| Formula | Space group | Case | Functional | Remark | Result |
|---|---|---|---|---|---|
| amorphous In-Ga-Zn oxide (In:Ga:Zn = 1:4:1) | - | O atom (bonded to 2 In and 2 Ga at 1.97 to 2.17 Å), defect-free, quenched sample 4 | r2SCAN with semicore states | such values missed their lab check; a learned potential made the glass; the sign means little, as η is near 1 | quadrupole coupling C_Q of ¹⁷O -1.61 MHz |
| aqueous cleavage of the Si-N bond of Si(NH2)2(OH)-NH2 (a cluster model of silicon nitride) by the HO2⁻ anion with its O-O bond intact | - | with 3 extra explicit water molecules and 1 M etchant, via an associative route other than the lowest route identified | DLPNO-CCSD(T)/CBS//B3LYP-D4 plus ωB97M-V/SMD solvation | this method missed its lab check; ωB97M-V's Si-N barriers are far below those from measured etch rates | Gibbs energy barrier at 25 °C (largest rise from the reactants or any minimum reached first) 40.6 kJ/mol |
| zinc-blende ZnS | - | Co dopant on a Zn site (Co(Zn)), net spin moment: 3 μB for charge 0, 2 μB for charge -1 | DD-r2SCAN | - | transition level above valence band (0/-1) 3.29 eV; transition level below conduction band (0/-1) 0.65 eV |
| wurtzite GaN | P63mc | Fe on Ga's site next to In on Ga's site, charge +1, spin 2, about Cs symmetry, nucleus: Ga with 4 N at 1.93 to 1.96 Å, 3.22 Å from the atom with the most spin, mean of 2 alike | PBEsol on HSE06 geometries | the isotropic part lacks core polarization | isotropic ⁶⁹Ga hyperfine coupling a 12.6 MHz; axial ⁶⁹Ga hyperfine coupling b (A∥ = a + 2b) 1.80 MHz |
| gaseous InMe2(CH2Ph) | - | name: (benzyl)dimethylindium | binary-encounter-Bethe (BEB) theory on G0W0 levels//ωB97X-D3(BJ) | not checked against measurements | total electron-impact ionization cross section at 50 eV 27.4 Å²; total electron-impact ionization cross section at 70 eV 28.7 Å²; total electron-impact ionization cross section at 100 eV 27.7 Å²; total electron-impact ionization cross section at 200 eV 21.9 Å²; total electron-impact ionization cross section at 500 eV 12.9 Å²; total electron-impact ionization cross section at 1000 eV 7.83 Å² |
| HfZrO4 | Pc | Al on Zr's site next to interstitial H, polar orthorhombic phase, Hf and Zr in alternate (001) planes, charge +1, spin 1/2, about C1 symmetry, nucleus: O with 2 Zr at 2.09 to 2.21 Å, 1 Hf at 2.19 Å and 1 O at 2.28 Å, 2.28 Å from the atom with the most spin | r2SCAN on HSE06 geometries | a lower, rearranged state exists; in a test radical the isotropic part was over 25% off the all-electron value | isotropic ¹⁷O hyperfine coupling a -68.1 MHz; axial ¹⁷O hyperfine coupling b (A∥ = a + 2b) -55.3 MHz |
| Ta substituting for Cu at the (112)[1-10] symmetric tilt grain boundary in θ-CuAl2 | - | substituting for Cu 1.6 Å from the boundary plane, one solute atom per 0.83 nm² | r²SCAN | not checked against measurements | segregation energy from a substitutional site in bulk CuAl2 (negative if bound) -0.71 eV |
| the gas-phase silylation Sc(Me-amd)Cp2 + SiH4 → Sc(SiH3)Cp2 + HMe-amd | - | HMe-amd: N,N'-dimethylacetamidine, Me-amd: N,N'-dimethylacetamidinate | PBE0-D3(BJ)//ωB97X-D3(BJ) | not checked against measurements; the saddle lies below the separated products | activation enthalpy at 298 K (from separated reactants, singlet path) 98.9 kJ/mol |
| Cr on Mo's site in free-standing monolayer MoSSe (Janus 2H) | - | - | dielectric-dependent range-separated hybrid r2SCAN | - | most stable charge with Fermi level in mid gap 0.00 e; highest stable charge 1 e; lowest stable charge -1 e |
| wurtzite ZnO with Na on 4.17% of the cation sites and In on 4.17% of the cation sites | - | stress-free, one quasi-random Zn44Na2In2O48 cell, uniform polarization reversal through the layered hexagonal structure | r2SCAN+rVV10 | not checked against measurements | switching barrier 84.4 meV per formula unit; energy of the reversed state relative to the start, with the dopants left in place 3.3 meV per formula unit; spontaneous polarization (half the charge switched along c) 82.9 μC/cm² |
| (111) facet of Y2O3 in the bixbyite structure, hydroxylated to 3.1 bridging OH per nm² | - | C atom (in C5HF6O2; bonded to O and 2 C; one of 2 alike) of reacted hexafluoroacetylacetone (enol) (split into C5HF6O2 (on Y) and H (on O)), θ = 0.52 nm⁻² | r2SCAN ΔSCF on r2SCAN+rVV10 geometries | its lab check passed, but had no case like this; other products may be lower; less sure, as electrons probably drifted into a level that the hole pulls down | core-level C 1s binding energy (from the vacuum level of the adsorbate-free surface, calibrated to one measured line) 291.84 eV |
| hydroxylated (-111) surface of monoclinic ZrO2 with 4.5 bridging OH groups per nm² | - | N atom (bonded to H, C and Si; accepting an H bond from O) of intact adsorbed SiH2(NHtBu)2, θ = 0.75 nm⁻² | r2SCAN+rVV10 | a bond of the surface opens | bond length N-H 1.01 Å; bond length N-C 1.49 Å; bond length N-Si 1.75 Å; hydrogen-bond length from H to its acceptor (accepted from O) 1.97 Å; height above the adsorbate-free surface's top heavy atom 1.8 Å |
| the aqueous reaction HOOCCOOH + Ti(OH)3(OTi(OH)3) → Ti(OH)3(OC(O)(C(O)(OH))) + Ti(OH)4 | - | undissociated molecules at 1 mol/L in pure water, no explicit solvent | ωB97M-V/C-PCM//B3LYP-D4 | checked against only a few measurements | Gibbs energy of reaction at 25 °C 9.7 kJ/mol |
| zinc oxide | - | C dopant on an O site (C(O)), orientationally averaged, 1×10²⁰ cm⁻³ defects in the +4 charge state, C displaced on relaxation into an interstitial–vacancy-like pair, without phonon–carrier scattering | r2SCAN + T-matrix and Boltzmann transport | this method missed its lab check on dopants that give free carriers; the defect's scattering is probably a little low; rough, as an atom is too loosely held to be harmonic | lattice thermal conductivity at 200 K 16.1 W/(m K); lattice thermal conductivity at 400 K 11.6 W/(m K); lattice thermal conductivity at 600 K 8.99 W/(m K) |
| rhombohedral perovskite lanthanum aluminate | - | Mg-H pair (Mg(Al)–H(i)), charge -2, C1 symmetry, local vibrational mode: the 2nd highest of 3 | RPBE at r2SCAN's lattice | may depend on the cell's size and k-points | harmonic wavenumber 1114 cm-1 |
| the transition state of the gas-phase abstraction Ti(CH3)Cl3 + H → Ti(CH2)Cl3 + H2 | - | doublet path | ωB97X-D3(BJ) | - | C-H distance (breaking bond) 1.32 Å; C-H Mayer bond order (breaking bond) 0.48; H-H distance (forming bond) 0.96 Å; H-H Mayer bond order (forming bond) 0.48 |
| low-density amorphous structure of InGaZnO4 at 5.53 grams per cubic centimetre | - | Ga atom (bonded to 4 O; 2.93 Å from the defect) at an O vacancy with one H 2.2 Å away (charge -1; as H on metal; the missing O was bonded to 2 In and 1 Ga; the metals nearest to the vacant site are In at 1.4 Å, In at 1.9 Å, Ga at 2.9 Å, Zn at 3.0 Å and Ga at 3.1 Å) | r²SCAN | not checked against measurements; a learned potential made the glass; it may ionize in a larger cell; metals trap two of the electrons, and in HSE06 such forms are almost never as stable as charge +1; without the cell's charged background, about 0.2 eV higher per unit of positive charge; with the core hole its sign may differ | initial-state Ga 1s binding-energy shift (relative to its element's mean in the defect-free film) 0.01 eV; initial-state Ga 1s binding-energy shift (relative to the same atom without the defect) 0.04 eV |
| silicon | - | Bi-C pair (Bi(Si)–C(i)), net spin moment: 1 μB for charge 0, 0 μB for charge -1 | DD-r2SCAN | such values missed their lab check | relaxation energy (charge 0, from the geometry of charge -1) 0.10 eV; Huang Rhys factor (charge 0, from the geometry of charge -1) 3.5; effective phonon energy (charge 0, along the 0/-1 configuration coordinate) 27 meV; relaxation energy (charge -1, from the geometry of charge 0) 0.09 eV; Huang Rhys factor (charge -1, from the geometry of charge 0) 3.4; effective phonon energy (charge -1, along the 0/-1 configuration coordinate) 27 meV |
| gallium antimonide | F-43m | substitutional Si on the Sb site at the Sb-core 90° Shockley partial, Burgers vector 1/6⟨112⟩, line along ⟨110⟩, glide plane (111), core structure: glide set, with the double-period reconstruction, one defect per 17.3 Å of line | r²SCAN | this method missed its lab check in Si; includes the potential of a charged line, which depends on the cell | binding energy to the dislocation (positive if they attract, charge -1) 0.37 eV |
| SiF adsorbed on Rh(100) | - | - | rev-vdW-DF2 | - | shortest bond from adsorbate Si to surface Rh 2.38 Å; F-Si bond length within the adsorbate 1.61 Å |
| unpassivated Co(0001) surface | - | reaction F* + BF2* → BF3 (ligand's removal by a reducing agent's fragment; following BF3 → BF2* + F*; the grafted B is bonded to two Co of the surface), in-plane supercell area 0.84 nm² | r2SCAN+rVV10 | - | B-F distance at the transition state (a bond that the reaction forms) 1.86 Å; B-Co distance at the transition state (a bond that the reaction breaks, shorter of two) 2.48 Å; B-Co distance at the transition state (a bond that the reaction breaks, longer of two) 2.63 Å; F-Co distance at the transition state (a bond that the reaction breaks, shortest of 3) 2.13 Å; F-Co distance at the transition state (a bond that the reaction breaks, longest of 3) 2.28 Å; lower bound on the transition state's imaginary frequency 305 cm-1 |
| O vacancy with 2 N in place of 2 O beside it near the interface of orthorhombic HfO2(100) on amorphous SiO2 | - | 0.3 Å from interface 1, on the orthorhombic HfO2 side | HISS | one site in one model; a metastable level in HSE06; includes a wider rearrangement of the stack; the same calculation in HSE06 missed its lab check | transition level above valence band of orthorhombic HfO2 (+3/+2) 2.46 eV |
| a free-standing (010) film of 6 cation layers cut from polar orthorhombic (Pca21) Hf0.5Zr0.5O2 | - | polar axis c, Hf and Zr in alternate planes, 2×1 cell, bare, doped with 1 Ge for Hf per 53 Å² cell, dopants in the outermost cation layer | r2SCAN+rVV10 | not checked against measurements | solution energy (taking up rutile GeO2 and giving off monoclinic HfO2) -0.301 eV per Ge; change on doping in the vacuum-level step (face near the dopants minus far face) -0.25 eV |
| WBr5* → WBr4* + Br* step on Si-terminated t-WSi2(112) at a CH3 precoverage of 4.8 nm⁻² | - | slab cell with a surface area of 1.24 nm² | harmonic transition-state theory on optB88-vdW//rev-vdW-DF2 | the same calculation in rev-vdW-DF2 missed its lab check on clean surfaces' barriers; the surface itself rearranges; the layer rearranges into a higher form than its reference, and a lower one may exist; any barrier to entering the layer is left out; may be too fast, as any rise to the separated fragments isn't counted | log10 of the reaction probability per collision from the gas (300 °C, if the layer doesn't block it) -2.0 |